a single Cr adatom on Fe(100) | RPBE (remark: functionals disagree on its spin) | shortest interatomic distance to Fe at the equilibrium adsorption site (lowest in energy): 2.52 angstrom | elevation above the unadsorbed surface's outermost atom at the energetically lowest site: 1.56 angstrom | atoms-in-molecules (AIM) charge at the lowest-energy site: 0.22 e | absolute Hirshfeld spin moment of the adatom at its most stable site: 3.85 μ_B